yttrium fluoride (010) covered by lead(111) was studied in r2SCAN+rVV10 (remark: this method failed a lab check: a work of adhesion's change between two substrates), where its separation work equals 0.27 J/m^2, its metal–substrate work of adhesion W$_{a}$ (not exceeding 2σ_metal) equals 0.27 J/m^2 and its contact angle equals 114 degrees.
titanium(III) oxide (01$\bar{1}$2) deposited on tungsten trioxide (001) was studied in r2SCAN+rVV10 (remark: this method failed a lab check: work of separation), where its ideal work of separation (W$_{sep}$) equals 1.67 J/m^2.